First-principles data

When La₂MnZn₃Ge₄ (No. 115) is calculated with r2SCAN, the nearest neighbours (Zn–Ge) is 2.47 Å, the nearest neighbours (Mn–Ge) is 2.59 Å and the nearest neighbours (La–Ge) is 3.30 Å.